Crystal  Symmetry  Case  Functional  Remark  Result
Ir2CoPtAl4  Cmmm  -  GGA-PBEsol  -  density of states within about 0.2 eV of the Fermi energy 0.373 states/eV per atom; spin polarisation near the Fermi level 1.92 %; max. atomic spin moment m_s 0.768 μ_B
tetragonal Cu₂NF  P4̄m2  +1.5% (001) biaxial strain  GGA-PBE  -  density of states within about 0.2 eV of the Fermi energy 0.348 states/eV per atom; ⟨v_F⟩ 3.371 10⁵ m/s; strain energy 2.285 meV/atom; average of the two in-plane principal stresses (tension taken as positive) 2.035 GPa
VHf₃Se₈  -  sheet  r2SCAN meta-GGA  doubtful: the average over energy may be far from the value at the Fermi level itself, and can even change the other way  density of states within about 0.2 eV of the Fermi energy 0.484 states/eV per atom
CoFe  P-6m2  -  GGA-PBEsol  -  density of states within about 0.2 eV of the Fermi energy 1.732 states/eV per atom; ⟨v_F⟩ 2.513 10⁵ m/s